Computed values

Within transition-state theory on r2SCAN+rVV10, the reaction Hf(NEtMe)4 → HfC12H32N4(H)* (in which the surface's O-H bond parts, with what it took from the surface in brackets; Hf(NEtMe)4 = tetrakis(ethylmethylamido)hafnium) at a full inhibitor layer of butylphosphonic acid (bound by BuPO3H2 + OH* → PC4H10O3* + H2O; 3.3 per nm²), less one molecule per cell, on non-crystalline HfO$_{2}$ with 6.7 surface OH groups per square nanometer (lateral cell area 1.19 nm², under 10 Pa of gas) (remark: not checked against measurements; from a constrained structure, not a true saddle; one patch of a glass that a learned potential made; the product can fall back, so it assumes a further step that takes 1 s; with estimated vibrations) is found to have a log10 of the net rate per site in s⁻¹ at 150 °C, ignoring competing reactions of 3.2, a log10 of the net rate per site in s⁻¹ at 250 °C, ignoring competing reactions of -0.8 and a log10 of the net rate per site in s⁻¹ at 350 °C, ignoring competing reactions of -3.6. Within transition-state theory on rev-vdW-DF2//r2SCAN+rVV10, bis(ethylcyclopentadienyl)ruthenium adsorbed on a full inhibitor layer of butylsilane (bound by SiH3(nBu) → SiC4H10* + H2; 6.3 per nm²) on clean Ru(0001) (slab cell with a surface area of 1.57 nm²) (remark: not checked against measurements; the reference layer relaxed to a lower form; with estimated vibrations) is found to have a common logarithm of k$_{des}$ in s⁻¹ for the molecularly adsorbed species leaving intact at 150 °C of 12.2. Within transition-state theory on optB88-vdW//r2SCAN+rVV10, the reaction Hf(OiPr)4 → Hf(OiPr)3* + OiPr* (Hf(OiPr)4 = tetraisopropoxohafnium) at a full inhibitor layer of aniline (bound by aniline → C6H6N* + ½ H2; 2.7 per nm²) on clean W(110) (lateral cell area 1.48 nm², under 10 Pa of gas) (remark: not checked against measurements; the product can fall back, so it assumes a further step that takes 1 s; with estimated vibrations) is found to have a log10 of the net rate per site in s⁻¹ at 150 °C, ignoring competing reactions of -12.8, a log10 of the net rate per site in s⁻¹ at 250 °C, ignoring competing reactions of -12.2 and a log10 of the net rate per site in s⁻¹ at 350 °C, ignoring competing reactions of -13.2. Within optB88-vdW//r2SCAN+rVV10, bis(ethylcyclopentadienyl)ruthenium adsorbed on a full inhibitor layer of 1,2-ethanedithiol (bound by ethanedithiol → C2H5S2* + ½ H2; 3.4 per nm²), less one molecule per cell, on bare TiN(100) (1.78 nm² cell) (remark: not checked against measurements; the reference layer relaxed to a lower form) is found to have a molecular E$_{ads}$, negative for exothermic adsorption of -1.39 eV. The reaction O-H* + AlHMe2 → O-AlHMe* + CH4 (AlHMe2 = hydridodimethylaluminium) at a full inhibitor layer of (dimethylamino)trimethylsilane (bound by SiMe3(NMe2) + H* → SiC3H9* + C2H7N; 2.8 per nm²) on non-crystalline SiO$_{2}$ with 4.1 surface OH groups per square nanometer (slab cell with a surface area of 1.45 nm²) was studied in rev-vdW-DF2//r2SCAN+rVV10 (remark: not checked against measurements; one patch of a glass that a learned potential made; the slab has a lower form), where its transition-state energy relative to the separated reactants equals 0.18 eV, its activation energy E$_{a}$ referenced to the adsorbed state equals 0.71 eV, its ΔE$_{TS}$, inhibited minus uninhibited surface, each at its best site equals 1.05 eV, its reaction energy with the products still adsorbed, referenced to the separated reactants equals -1.69 eV and its reaction energy from the separated reactants to the separated products equals -1.85 eV. Within transition-state theory on r2SCAN+rVV10, the reaction Hf(MeCp)2Me(OMe) → Hf(MeCp)2(OMe)* + Me* (Hf(MeCp)2Me(OMe) = methoxo(methyl)bis(methylcyclopentadienyl)hafnium) at a full inhibitor layer of butylphosphonic acid (bound by BuPO3H2 → PC4H10O3* + ½ H2; 5.4 per nm²) on clean Cu(111) (lateral cell area 1.48 nm², under 10 Pa of gas) (remark: not checked against measurements; a surface atom is drawn up, over an unknown barrier; from a constrained structure, not a true saddle; the inhibitors move aside, over an unknown barrier; the top may be a constrained point on the way into the layer; with estimated vibrations) is found to have a log10 of the prefactor of the reaction from the adsorbed state in s⁻¹ at 250 °C of 11.6.